Calculated properties

Crystal & Symmetry & System & Theory & Remark & Result \\
\hline
MoSi$_{2}$ & I4/mmm, #139 & vacancy-mediated migration of indium, Si sublattice, paired with V_Si, rich limits at the elemental references or the onset of spontaneous vacancy formation, other compounds not considered & optB86b-vdW on r²SCAN geometries & the same calculation in r2SCAN missed its lab check; may not be converged with the cell's size; diffusion in real samples may be far faster & Mo-rich activation energy for diffusion via equilibrium vacancies 2.13 eV; Si-rich activation energy for diffusion via equilibrium vacancies 2.82 eV \\
*SiH$_{3}$CH$_{3}$ decomposition to *CH$_{3}$ + *SiH$_{3}$ over the Si-terminated (10$\bar{1}$2) facet of NbSi$_{2}$ already covered by 5.2 I adatoms per nm² & - & slab cell with a surface area of 1.53 nm² & r²SCAN+rVV10//rev-vdW-DF2 & the same calculation in rev-vdW-DF2 missed its lab check on clean surfaces' barriers; the surface itself rearranges; the layer rearranges into a higher form than its reference, and a lower one may exist; a lower path, on which other bonds change too, may exist & apparent activation barrier, referenced to the gas-phase reactant 1.52 eV \\
NiSi & Pnma, #62 & free-standing (100) slab, 1.28 nm thick,, 20 atomic layers, Si termination top and bottom, bulk-truncated d$_{12}$(Si–Ni) = 0.87 Å, ordered Cl adatoms (5.4 nm⁻²) on the top face only, 300 K, I ∥ [010], site-projected within atomic spheres & r2SCAN & - & fraction of the ballistic conductance carried by layer 6 from the top (Ni) 7.5 %; fraction of the ballistic conductance carried by layer 7 from the top (Ni) 6.9 %; fraction of the ballistic conductance carried by layer 8 from the top (Si) 1.5 %; fraction of the ballistic conductance carried by layer 9 from the top (Si) 1.6 %; fraction of the ballistic conductance carried by layer 10 from the top (Ni) 6.5 %; fraction of the ballistic conductance carried by layer 11 from the top (Ni) 7.0 % \\
TiSi$_{2}$ & Cmcm, #63 & Cl$_{i}$ defect, HCl/H$_{2}$ atmosphere at 1 bar per gas, in the absence of compound formation & r²SCAN+rVV10 on rescaled r²SCAN geometries & not checked against measurements & common logarithm of the equilibrium Cl-to-host atom ratio in solid solution at 100 °C -98.3; common logarithm of the equilibrium Cl-to-host atom ratio in solid solution at 400 °C -57.0; common logarithm of the equilibrium Cl-to-host atom ratio in solid solution at 800 °C -37.8 \\